Calculated properties

compound  symmetry  case  method  result
zinc-blende BiIn  -  -2.4% biaxial strain in the (110) plane  DFT (LDA)  calculated Eg 0.00 eV
PbO  -  two-dimensional crystal, -2.4% uniaxial strain in its plane, at right angles to a shortest lattice vector  DFT (r2SCAN)  lattice parameter a 4.753 Å; unit-cell parameter b 5.518 Å; average nearest-neighbor distance 2.222 Å; distance between the outermost atomic planes 2.727 Å; minimum distance from Pb to its nearest neighbors 2.222 Å; longest Pb bond length in the first coordination shell 2.482 Å
Mo₂NbW  Fm3̄m, cubic  -  MACE-MPA-0 (machine-learned potential)  modulus of rigidity (Hill average) 122.5 GPa; E_VRH 325.6 GPa; C11 570.5 GPa; C12 190.7 GPa; C44 90.65 GPa; Voigt-Reuss-Hill Poisson ratio ν_VRH 0.329
ZnCd₂CuO₄  P3m1, trigonal  -  SevenNet-l3i5 (machine-learned potential)  bulk modulus 109 GPa
ZnCaO₂  P4̄m2, tetragonal  -  DFT (LDA)  average volume per atom 13.7 Å³ per atom
ordered Mg₀.₅Zn₀.₅O  Cm, monoclinic  -  SevenNet-0 (machine-learned potential)  enthalpy of formation -2.07 eV per atom
Cs₂Se  P6₃/mmc, hexagonal  -  PET-OMAD-S (machine-learned potential)  average volume per atom 39.1 Å³ per atom
SrEuTi2O6  Fm-3m  -  DFT (PBEsol)  net magnetic moment μ 0.68 μB/atom
RuZrBa₂O₆  P4/mmm, tetragonal  -  DFT (PBE)  net magnetic moment μ 0.21 μB/atom
ordered W₀.₅Mo₀.₅S₂  P6̄m2, hexagonal  +2.4% biaxial strain in the (0001) plane, other dimensions held  LDA (VWN)  electron effective mass 0.61 m0
ordered Mg₁.₅Zn₁.₅WN₄  Pm, monoclinic  +3% biaxial strain in the (001) plane  DFT (PBEsol)  calculated Eg 2.73 eV
HfZrNbN3  Imm2  +1.5% biaxial strain in the (100) plane  SevenNet-0 (machine-learned potential)  elastic strain energy 5.913 meV atom⁻¹; mean in-plane normal stress in the tension-positive convention 5.355 GPa